First-principles data

orthorhombic La$_{5}$P$_{4}$Se(010) slab [#71], terminated by La$_{5}$P$_{4}$Se over La$_{5}$P$_{4}$Se; r2SCAN+rVV10; tensile surface stress averaged over directions: 1.1 N/m
orthorhombic Nb$_{5}$Ga(110) slab [#65], terminated by half a plane of Ga over Nb; r2SCAN; tensile surface stress averaged over directions: 2.6 N/m
YWC2 [Pnma], (001) surface, ending in C over W; r2SCAN; tensile surface stress averaged over directions: -2.5 N/m
hexagonal Ti$_{3}$Se$_{4}$(11-20) slab [#176], terminated by half a plane of Se over Ti; r2SCAN; tensile surface stress averaged over directions: 1.0 N/m
CaVO3 [P-1], (110) surface, ending in O over O and Ca; r2SCAN+U; tensile surface stress averaged over directions: 1.5 N/m
tetragonal CePdGa$_{6}$(102) slab [#123], terminated by Ga over Ga and Ga; r2SCAN; tensile surface stress averaged over directions: 1.2 N/m
hexagonal C40 TiSi$_{2}$(0001) slab, terminated by TiSi$_{2}$ over TiSi$_{2}$; r2SCAN; tensile surface stress averaged over directions: 3.3 N/m
NaH2AsO4·H2O [P21/m], (100) surface, ending in half a plane of Na over 2 O; r2SCAN+rVV10; tensile surface stress averaged over directions: 0.0 N/m